second transition state in the aqueous cleavage of the Si-O bond of Si(OH)3-OSn(OH)3 (a cluster model of a silicate of Sn) by water (helped by H3PO4), 3 further explicit waters, etchant at 1 mol/L, associative path; at this point: H transfer; ωB97M-V/SMD//B3LYP-D4; Si-O Wiberg bond order (bond to the leaving group) 0.66; intrinsic atomic orbital charge on the central Si 1.89 e; intrinsic atomic orbital charge on the leaving O -0.93 e
first transition state in the aqueous cleavage of the Si-O bond of Si(OH)2-O in the ring Si(OH)2O(Si(OH)2O)2 (a cluster model of strained SiO2) by HF with H3O⁺, 3 further explicit waters, etchant at 1 mol/L, its parts already together, associative path; at this point: Si-F forms and H transfer; ωB97M-V/SMD//B3LYP-D4; Si-O Wiberg bond order (bond to the leaving group) 0.63; intrinsic atomic orbital charge on the central Si 1.93 e; intrinsic atomic orbital charge on the leaving O -1.03 e; Si-F Wiberg bond order (forming bond) 0.22
second intermediate in the aqueous cleavage of the Si-O bond of SiF3-OB(OH)2 (a cluster model of borosilicate glass) by acid hydrolysis with H3O⁺, 3 further explicit waters, etchant at 1 mol/L, associative path; at this point: adduct; ωB97M-V/SMD//B3LYP-D4; Si-O Wiberg bond order (bond to the leaving group) 0.59; intrinsic atomic orbital charge on the central Si 1.98 e; intrinsic atomic orbital charge on the leaving O -0.86 e
the first transition state in the aqueous cleavage of the Si-O bond of Si(OH)2-O in the ring Si(OH)2O(SiH2O) (a cluster model of strained SiO2) by HF with H3O⁺, 3 further explicit waters, etchant at 1 mol/L, its parts already together, associative path; at this point: Si-F forms and 2 H transfers; ωB97M-V/SMD//B3LYP-D4; Si-O Wiberg bond order (bond to the leaving group) 0.64; intrinsic atomic orbital charge on the central Si 1.92 e; intrinsic atomic orbital charge on the leaving O -1.05 e; Si-F Wiberg bond order (forming bond) 0.14
fourth transition state in the aqueous cleavage of the Si-O bond of SiF-O at a corner of the cage Si4O6, whose other corners bear H (a cluster model of SiO2) by acid hydrolysis with H3O⁺, 3 further explicit waters, etchant at 1 mol/L, associative path; at this point: Si-O breaks; ωB97M-V/SMD//B3LYP-D4; Si-O Wiberg bond order (bond to the leaving group) 0.15; intrinsic atomic orbital charge on the central Si 1.92 e; intrinsic atomic orbital charge on the leaving O -0.87 e
the third transition state in the aqueous cleavage of the Si-O bond of SiF3-OSi(OH)2F (a cluster model of SiO2) by HF, 3 further explicit waters, etchant at 1 mol/L, associative path; at this point: H transfer; ωB97M-V/SMD//B3LYP-D4; Si-O Wiberg bond order (bond to the leaving group) 0.40; intrinsic atomic orbital charge on the central Si 2.00 e; intrinsic atomic orbital charge on the leaving O -0.90 e
the fourth transition state in the aqueous cleavage of the Si-O bond of SiF3-OSi(OH)2F (a cluster model of SiO2) by HF with H3O⁺, 3 further explicit waters, etchant at 1 mol/L, its parts already together, associative path; at this point: Si-O breaks; ωB97M-V/SMD//B3LYP-D4; Si-O Wiberg bond order (bond to the leaving group) 0.04; intrinsic atomic orbital charge on the central Si 2.08 e; intrinsic atomic orbital charge on the leaving O -0.89 e
transition state in the aqueous cleavage of the Si-O bond of Si(OSiH3)2(CH3)-OSiH3 (a cluster model of a low-k organosilicate) by HF with H3O⁺, 3 further explicit waters, etchant at 1 mol/L, its parts already together, direct path with no adduct; at this point: Si-F forms, Si-O breaks and 3 H transfers; ωB97M-V/SMD//B3LYP-D4; Si-O Wiberg bond order (bond to the leaving group) 0.54; intrinsic atomic orbital charge on the central Si 1.79 e; intrinsic atomic orbital charge on the leaving O -0.97 e; Si-F Wiberg bond order (forming bond) 0.23